{"compound": "Al₈P₃As₂Sb₃", "space_group": "Cm, monoclinic", "system": "N replacing As (NAs) (site 1 of 2), 1 of 4 replaced", "method": "PET-OMAD-S (machine-learned potential)", "ΔE_sub [eV]": 0.01}
{"compound": "Hf₃CSb", "space_group": "Cmcm, orthorhombic", "system": "O replacing C (OC), 1 of 6 replaced", "method": "DFT (PBEsol)", "ΔE_sub [eV]": -2.59}